DFT results

Compound & Symmetry & System & Theory & Remark & Result & measured \\
\hline
Cs2RbK2CuSb2 & R-3m & neutral Cu vacancy, 32-atom cell & DFT (PBEsol) & - & total spin moment m_s of the cell 0.997 μ_B; maximum local spin moment 0.237 μ_B & - \\
Cd2HgZn2S5 & Cm & - & hybrid DFT (HSE06) & - & smallest interatomic separation 2.347 angstrom & - \\
Sc5PtPd2 & Fmmm & - & DFT-LDA & - & average DOS within approximately ±0.4 eV of the Fermi level 1.194 states/eV per atom & - \\
Pt5Al3 & Pbam & substitutional nickel on the aluminum site (next to 2 Al and 10 Pt), 1 out of 12 & AM05 & doubtful: it includes the strain energy of another functional's geometry & ΔE_sub 1.89 eV & - \\
CuInSn2 & P4/mmm & substitutional gallium on the indium site, 12.5% Ga doping & HISS & doubtful: the k-mesh, or the interpolation on it, may be too coarse & average DOS within approximately ±0.4 eV of the Fermi level 0.309 states/eV per atom & - \\
LaCuO3 & Ama2 & Zr substituting for La, 1 in 8 & DFT (r2SCAN) & - & lattice constant a 5.399 angstrom; b 12.67 angstrom; c lattice constant 3.950 angstrom; average nearest-neighbor distance at the 8-coordinate dopant site 2.269 angstrom; ΔV/V (per-atom volumes) -2.866 % & - \\
Ti3VS8 & Immm & - & MS-PBEl & - & average DOS within approximately ±0.4 eV of the Fermi level 0.310 states/eV per atom; spin polarization ratio near the Fermi energy 72.56 %; maximum local spin moment 1.320 μ_B & - \\
ZrTiI4 & - & neutral iodine vacancy defect (site 2 of 4) in a sheet, 36-site supercell & DFT (PBEsol) & - & electron affinity (EA) 3.79 eV & - \\
La2MnZnN & P4/mmm & neutral zinc vacancy defect, 30-site supercell, all Δμ = 0 relative to the elemental phases & r²SCAN+rVV10 & doubtful: it includes the strain energy of another functional's geometry & E_f 1.15 eV & - \\
Ge3Ga2Si31 & Fmm2 & middle dopant–dopant configuration & DFT (r2SCAN) & - & computed E_LUMO − E_HOMO 0.000 eV & - \\
Fe7PtNi6 & P4/mmm & - & hybrid DFT (HSE06) & doubtful: it relaxed to a cell whose proportions differ from the given one's by over 8% & average DOS within approximately ±0.4 eV of the Fermi level 0.344 states/eV per atom; spin polarization ratio near the Fermi energy -35.15 %; maximum local spin moment 3.455 μ_B & - \\
Sr4MgZnSb3As & Cm & - & hybrid DFT (HSE06) & - & density 4.566 g/cc; nearest-neighbor distance averaged over all atoms 2.930 angstrom; lattice constant a 17.28 angstrom; b 4.611 angstrom; c lattice constant 8.037 angstrom; interaxial angle β in the conventional cell 90.81 ° & - \\
MgRuIrGe & F-43m & neutral germanium vacancy defect, 32-site supercell, all Δμ = 0 relative to the elemental phases & PET-OMAD-S (machine-learned potential) & - & E_f 4.68 eV & - \\
WMoO6 & Pm & ultrathin sheet, layer count 2 & r²SCAN+rVV10 & - & computed bandgap energy 1.06 eV & - \\
stannite Cu2HgGeS4 & I-42m & Re substituting for Cu, 1 in 8 & HISS & doubtful: the moment doesn't fit the electron count, so bands are partly filled on this k-mesh & computed widest DOS gap near the Fermi level E_F 0.526 eV; computed E_LUMO − E_HOMO 0.000 eV; total spin moment m_s of the cell 1.498 μ_B; maximum local spin moment 0.600 μ_B & undoped Cu2HgGeS4 (high-temperature orthorhombic, Pmn21): band gap = 1.6 eV \\
Ti4Rh4AsP3 & P-43m & - & DFT (PBEsol) & - & conduction-band effective mass 0.58 mₑ & - \\